Al2Tl2SSe3 [P3m1]
functional: PET-OMat-S (machine-learned potential)
remark: without LO-TO splitting
ω_max(Γ): 375 cm-1

LaTiTaO6 [P-31c], +1% biaxial strain in the (0001) plane, other dimensions held
functional: DD-PBE0
theoretical minimum direct band gap: 5.686 eV

KAlGeO4 [I-4]
functional: GGA-PBEsol
second-order elastic constant C13: 36.97 GPa
second-order elastic constant C33: 63.79 GPa
second-order elastic constant C44: 14.83 GPa
isotropic Poisson ratio (VRH): 0.319
v_L (polycrystal): 5.155 km/s
shear sound speed (polycrystalline): 2.657 km/s

Ti3WPd2 [Cmmm], pressurized to 1.5 GPa
functional: PET-MAD-S 1.6 (machine-learned potential)
lowest Γ-point phonon frequency excluding acoustic modes (imaginary reported as negative): 103.2 cm-1